Computed values

Within DFT (PBEsol), CaCu5-type YCu5 [P6/mmm] is found to have a density of states within about 0.2 eV of the Fermi level of 0.524 states/eV per atom, a shear modulus (Hill average) of 50.66 GPa, a Young's modulus (Hill average) of 134.1 GPa, an elastic constant C11 of 185.8 GPa, an elastic constant C12 of 89.96 GPa and an elastic constant C13 of 92.85 GPa.
body-centered cubic wolfram was studied in DFT (PBEsol), where its density of states within about 0.2 eV of the Fermi level equals 0.450 states/eV per atom, its mean Fermi velocity equals 8.363 10⁵ m/s, its shear modulus (Hill average) equals 154.8 GPa, its Young's modulus (Hill average) equals 401.2 GPa, its elastic constant C11 equals 547.0 GPa and its elastic constant C12 equals 217.2 GPa. In experiments on W (Im-3m), the shear modulus is 152 GPa (single crystal, same in all crystal directions), the Young's modulus is 411 GPa (isotropic), the C11 is 501 GPa (bcc) and the C12 is 199 GPa (single crystal, 298 K).
hexagonal titanium diboride ((0001) plane strained biaxially by +2%) was studied in DFT (PBEsol), where its density of states within about 0.2 eV of the Fermi level equals 0.125 states/eV per atom, its Drude plasma energy (mean over directions) equals 3.207 eV, its Drude plasma energy (in the basal plane) equals 3.228 eV, its resistivity times mean free path, ρλ (mean over directions) equals 28.09 10⁻¹⁶ Ω m², its resistivity times mean free path, ρλ (in the basal plane) equals 27.82 10⁻¹⁶ Ω m² and its resistivity times mean free path, ρλ (along c) equals 28.64 10⁻¹⁶ Ω m².
rock salt niobium(IV) carbide [Fm-3m] ((111) plane strained biaxially by +1.6%) was studied in DFT (r2SCAN), where its density of states within about 0.2 eV of the Fermi level equals 0.360 states/eV per atom, its mean Fermi velocity equals 8.228 10⁵ m/s, its Drude plasma energy (mean over directions) equals 7.547 eV, its Drude plasma energy (in the basal plane) equals 7.484 eV, its Drude plasma energy (along c) equals 7.672 eV and its resistivity times mean free path, ρλ (mean over directions) equals 7.215 10⁻¹⁶ Ω m².
CaAl2Si2 [P-3m1] was studied in vdW-DF-C09, where its density of states within about 0.2 eV of the Fermi level equals 0.138 states/eV per atom.
Within DFT (r2SCAN), B2 rhodium aluminide [Pm-3m] is found to have a density of states within about 0.2 eV of the Fermi level of 0.254 states/eV per atom and a mean Fermi velocity of 5.997 10⁵ m/s.
Within DFT (PBEsol), GaAlSb2 [R-3m] is found to have a density of states within about 0.2 eV of the Fermi level of 0.536 states/eV per atom and a mean Fermi velocity of 9.013 10⁵ m/s.
CsCl-type LaTl was studied in vdW-DF, where its density of states within about 0.2 eV of the Fermi level equals 0.933 states/eV per atom and its mean Fermi velocity equals 3.062 10⁵ m/s.